Computed values

formula, space group, method, result
Mg5TeS4, I4/mmm, DFT-HSE06, calculated least direct gap 2.94 eV
tetragonal BaMgSi, No. 129, DFT-HSE06, calculated band gap 0.0 eV